Calculated properties

reaction MoHCp(CO)2* → MoH(CO)2* + (Cp)* on Mo(110)
functional: rev-vdW-DF2
remark: a lower path, on which other bonds change too, may exist; DFT didn't follow the whole path
r(Mo···C) of the scissile bond in the transition structure: 2.29 angstrom
magnitude of the imaginary vibrational wavenumber at the saddle point, slab kept rigid: 115 cm-1
total net Bader charge of the adsorbed species in the TS geometry: -2.54 e
E$_{ZPE}$(TS) − E$_{ZPE}$(IS): -0.14 eV